First-principles data

With r2SCAN, we obtain for a molybdenum atom occupying a tantalum lattice site (Mo$_\text{Ta}$) in ZnNi$_3$Ta$_2$ [P6$_3$/mmc] (site fraction 1/12) a density of states within about 0.4 eV of the Fermi level of 1.033 states/eV per atom.

Calculations on TaNb3Sn8 [P422] with PBEsol yield a density of states within about 0.4 eV of the Fermi level of 0.596 states/eV per atom, a shear modulus (Hill average) of 56.80 GPa, a Young's modulus (Hill average) of 145.1 GPa, a highest zone-centre vibration of the computed cell of 236.8 cm⁻¹, an energy of mixing from TaSn2 and NbSn2 in the I4/mcm structure of -0.946 meV/atom and a Poisson's ratio (Hill average) of 0.278.